Simulation summary

We ran r2SCAN on hexagonal Hf3Rh2PdAl3 (space group P-62m, No. 189) and found that its formation energy per atom is -0.87 eV atom⁻¹.
When neutral O in an interstitial position (O_{i}) in trigonal CaInVF6 (space group P312, No. 149) (27-site supercell) is calculated with r2SCANh (remark: doubtful: the run may have ended in a false, metastable or unconverged electronic or spin state), the calculated widest band gap in the vicinity of the Fermi level is 1.301 eV, the calculated energy gap between occupied and unoccupied states is 0.000 eV and the max. atomic spin moment ms is 1.290 μB.
When a neutral Al vacancy (site 4 of 4) in Sc2GaAl5N8 (space group Cm) (64-atom cell) is calculated with mBEEF, the calculated widest band gap in the vicinity of the Fermi level is 2.642 eV and the calculated energy gap between occupied and unoccupied states is 0.900 eV.
We ran r2SCAN+rVV10 on neutral interstitial Se (Se_{i}) in monoclinic ordered BiSbSe1.5Te1.5 (space group C2/m, No. 12) (vs. pure elements, 30 atoms/cell) (remark: doubtful: it includes the strain energy of another functional's geometry) and found that its E_form is 1.32 eV.